Task: estimate the WC result for Au2In3Sn (space group R3m) ([1-100] axis strained uniaxially by +1.5%).
Answer: density of states within about 0.2 eV of the Fermi level 0.357 states/eV per atom